First-principles data

Crystal  Symmetry  Case  experimental value  Theory  Result
Li2Hf2NbN5  Cmcm  no spin  -  r2SCAN  formation energy -1.47 eV per atom
Sc2Ag3Sb3  R3c, rhombohedral  -  -  r2SCAN+rVV10  formation energy -0.46 eV per atom
Ir2Zn3Sn5  P-3, trigonal  -  -  r2SCAN  formation energy -0.17 eV per atom
Mn3Fe9O16  Pm, monoclinic  -  -  r2SCAN+U  calculated band gap 0.51 eV
VWNi2  R-3m, rhombohedral  -  -  r2SCAN  formation energy -0.09 eV per atom
Sc3VFe5  R-3m  -  -  r2SCAN  bulk modulus 106 GPa
Li2Ti2Te3  P6_3/mmc, hexagonal  -  -  r2SCAN  calculated least direct gap 0.55 eV; calculated band gap with spin-orbit coupling 0.27 eV
Mn3FeIr2  Amm2  -  -  r2SCAN  density 12.36 g/cm³; cohesive energy 5.07 eV/atom; states at Fermi level 0.516 per eV per atom
Rh3Be2As  P-3m1, trigonal  -  -  r2SCAN  density 9.28 g/cm³; energy above competing phases 82 meV/atom; cohesive energy 5.01 eV/atom; states at Fermi level 0.36 per eV per atom
LaCu2InO5  P-1, triclinic  -  -  r2SCAN  volume 13.5 Å³ per atom
AlPO4  P2_1/c, monoclinic  -  AlPO4 (berlinite, P3121): formation enthalpy = -1733.4 kJ/mol (298.15 K)  r2SCAN  formation energy -2.83 eV per atom
SnC  P2_1/m, monoclinic  -  -  r2SCAN+rVV10  net magnetic moment 0.00 μB per atom